ZnAs2 (space group P21/c), (100) surface, ending in ZnAs over 2 As, from the bulk band edges by r²SCAN → valence band maximum below the vacuum level 4.46 eV
BiGd₃O₇ (space group P1̄) by r²SCAN → magnetic moment per atom 0.00 Bohr magnetons per atom